DFT results

Q: What does B1WC give for BaBiCuSe$_3$ (Cmcm) (in the BaBiCuTe$_3$ lattice)?
A: The calculated E$_{gap}$ is 1.5 eV.